Calculated properties

We ran r2SCAN ΔSCF on r2SCAN+rVV10 geometries on a surface Pd atom (bonded to 9 Pd, and to N and Si of the adsorbate; 0.1 Å above the adsorbate-free surface's top heavy atom) beside reacted SiH(NMe2)3 (split into C6H18N3Si (on Pd) and H (on Pd)) on uncovered (111) face of palladium (coverage 0.95 per nm²) (remark: its lab check passed, but had no case like this; other products may be lower) and found that its E_B(Pd 3d5/2) (E_F = 0, calibrated to one experimental line) is 335.54 eV, its ΔBE(Pd 3d5/2) vs. the substrate peak is 0.46 eV, its Pd 3d5/2 BE shift from the substrate line (initial-state part only) is 0.40 eV and its final-state contribution to the Pd 3d5/2 core-level shift relative to the substrate peak is 0.06 eV.